First-principles data

β-Si3N4(0001) with OH at 6.0 × 10¹⁴ cm⁻² and NH at 6.0 × 10¹⁴ cm⁻², ordered monolayer of the aminosilane C10H16F9NSi (O-H* + R-SiMe2(NMe2) → O-SiMe2R* + HNMe2, R = 1H,1H,2H,2H-perfluorohexyl), 1-molecule cell, 2 molecules/nm² by rev-vdW-DF2 (remark: this kind of calculation missed its lab check) -> monolayer thickness d between the uppermost atoms of the uncoated substrate and of the molecules, neglecting H 8.6 Å